According to r²SCAN-D4//ωB97X-D3(BJ), electron attachment to an isolated BCl(NH2)2 molecule with dissociation into neutral BCl(NH2) and the NH2⁻ anion (remark: not checked against measurements) has an E_th (thermochemical, 0 K) of 4.64 eV.

At the transition-state theory on r²SCAN+rVV10 level, the reaction [C2H3O2]* + Mo(CO)6 → [C2H3O2]Mo(CO)5* + CO at a full inhibitor layer of acetic acid (bound by AcOH + NH2* → C2H3O2* + NH3; 4.3 per nm²) on amorphous Si3N4, surface groups: 4.3 NH2/nm² + 4.3 NH/nm² (cell footprint 1.16 nm², gas pressure set to 10 Pa) (remark: not checked against measurements; its edge-sharing tetrahedra may be unusually reactive; one patch of a glass that a learned potential made; the slab has a lower form; with estimated vibrations) shows an activation energy of the reaction from the adsorbed state, from the local Arrhenius slope at 250 °C of 1.28 eV, a log10 of the prefactor of the reaction from the adsorbed state in s⁻¹ at 250 °C of 12.1, a log10(k/s⁻¹) from the adsorbed state at 250 °C of -0.2, a base-10 logarithm of the reverse rate coefficient in s⁻¹ at 250 °C of 9.6 and a lg of the reactive collision probability at the surface at 250 °C of -11.8.

According to B3LYP-D4/C-PCM, the second transition state in the aqueous cleavage of the Si-C bond of Si(OH)F2-CH3 (a cluster model of a low-k organosilicate) by HF (3 further explicit waters, etchant at 1 mol/L, associative path; at this point: Si-C breaks and 2 H transfers) has a silicon–carbon separation along the bond to the leaving group of 2.042 Å and a magnitude of the imaginary frequency ν‡ of 1207 1/cm.

At the rev-vdW-DF2//r²SCAN+rVV10 level, the reaction AlEt3 → AlEt2* + Et* (AlEt3 = triethylaluminium) on clean (110) surface of molybdenum (1.12 nm² surface unit cell) (remark: r2SCAN+rVV10 missed its lab check on barriers) shows an activation energy from the adsorbed state of 0.11 eV and an energy of the transition state with respect to the separated reactants of -2.15 eV.

According to detailed balance with unit sticking on rev-vdW-DF2, SiH2I2 adsorbed on Si-terminated ZrSi2(021) (axes c < a < b) (remark: this method missed its lab check on binding energies; some starts fell apart, so it may be short-lived) has a desorption rate constant at 200 °C, log10(k/s⁻¹) of 9.9, a desorption rate constant at 300 °C, log10(k/s⁻¹) of 11.0 and a desorption rate constant at 400 °C, log10(k/s⁻¹) of 11.8.

According to LAK on r²SCAN geometries, an O atom (neighbours Ga at 1.87 Å (which has 5 O), Zn at 1.95 Å (4 O), In at 2.18 Å (6 O); 3.51 Å from the defect) at an O vacancy holding one H (charge -1; as H on metal; the missing O was bonded to 1 In, 1 Ga and 1 Zn; nearest metals In at 1.7 Å, Ga at 1.8 Å, Zn at 2.1 Å, Zn at 2.8 Å and Ga at 3.1 Å) in a-InGaZnO4 obtained at a quenching rate of 3 K ps⁻¹ (remark: such values missed their lab check; a learned potential made the glass; metals trap two of the electrons, and in HSE06 such forms are almost never as stable as charge +1) has an electric quadrupole coupling constant C_Q of the O-17 nucleus of 2.87 MHz and an EFG asymmetry parameter η of 0.34.

According to ωB97X-D3(BJ), gaseous CF2ICF2I⁻ (doublet, in loosely held pieces, anion of: tetrafluoro-1,2-diiodoethane) has a minimum C-I distance of 3.715 Å, a minimum C-F distance of 1.318 Å and a C–C separation of 1.318 Å.

At the LDA level, Pca21-phase ZrO2 with germanium on 6.25% of its cation sites and charge-uncompensated vacancies on 3.12% of its O sites (σ = 0, single SQS configuration, Zr30Ge2O62) (remark: not checked against measurements) shows a lattice parameter a of 5.221 Å, a b lattice parameter of 5.003 Å and a lattice constant c of 5.052 Å.

At the DLPNO-CCSD(T)/CBS//B3LYP-D4 plus ωB97M-V/SMD solvation level, OH⁻-induced B–O cleavage of the anionic cluster [B(OH)F2-OSiH3]⁻ (a borosilicate glass model) in water (3 additional explicit water molecules, 1 M etchant, dissociative pathway) (remark: this method missed its lab check; continuum solvation is poor at so high a charge) shows a Δ‡G at 25 °C (greatest increase from the reactants or any preceding local minimum) of 95.0 kJ/mol and a log10 of the pseudo-first-order Eyring rate constant per bond in s⁻¹ at 25 °C and 1 mol/L etchant of -3.8.

At the transition-state theory on r²SCAN+rVV10 level, the reaction Si-O + HCl → Si-Cl + H-O of one molecule with one Si-O bond in hydrogen-free a-SiOC containing 9 at.% carbon (Si42C10O64 cell) (one site picked for a low-lying TS, d(Si–O) = 1.65 Å, ∠Si–O–Si = 92°, attacked Si bound to 3 O + 1 C, leaving O to 2 Si) (remark: not checked against measurements; the glass is a bond-switching model; the highest of 2 saddles; no tunnelling or back reaction) shows a pre-exponential factor including the ZPE term at 25 °C (log10 of the value in s⁻¹) of 13.4, a lg k at 400 °C (rate constant k in s⁻¹, reactant molecule already beside the bond) of 7.9, a base-10 logarithm of the per-bond reaction rate in s⁻¹ under equilibrium with the gas phase (p = 1 bar, T = 400 °C) of 5.0, a pre-exponential factor including the ZPE term at 400 °C (log10 of the value in s⁻¹) of 12.9, a lg k at 900 °C (rate constant k in s⁻¹, reactant molecule already beside the bond) of 9.9 and a base-10 logarithm of the per-bond reaction rate in s⁻¹ under equilibrium with the gas phase (p = 1 bar, T = 900 °C) of 5.5.

At the transition-state theory on CCSD(T)//PBE0-D3(BJ) level, the gas-phase reaction SiPh(OMe)3 → SiHPh(OMe)2 + HCHO (remark: not checked against measurements) shows a decadic logarithm of k∞ in s⁻¹ at a temperature of 200 °C of -22.5, a decadic logarithm of k∞ in s⁻¹ at a temperature of 300 °C of -16.3 and a decadic logarithm of k∞ in s⁻¹ at a temperature of 400 °C of -12.0.

At the GGA-PBEsol level, sphalerite-type Al0.75Sc0.25N with Lu occupying 8.33% of the cation sublattice (σ = 0, single SQS configuration, Al32Sc12Lu4N48) (remark: the same calculation in HSE06 missed its lab check) shows a calculated band gap E_g (counting any defect levels) of 2.71 eV.